| Compound | Space group | Method | Result |
|---|---|---|---|
| Au₃Rb₂CsP₂ | R3̄m | r2SCAN+rVV10 shifted to the HSE06 gap | theoretical absorption onset energy minus bandgap 0.16 eV; E_onset (direct absorption, α = 10/μm) 2.46 eV; α at 589 nm (direct transitions only) 1.1 per μm; photovoltaic efficiency limit of a 0.5 μm film from direct optical transitions 21.7 % |
| Mn₈O₁₀Cl₃ | P1 | r2SCAN+U shifted to the HSE06 gap | zero-frequency electronic refractive index 2.11; optical permittivity ε_opt 4.45; 589 nm refractive index 2.21; static electronic birefringence 0.027; refractive-index anisotropy at 589 nm 0.053; E_onset (direct absorption, α = 1/μm) 2.52 eV |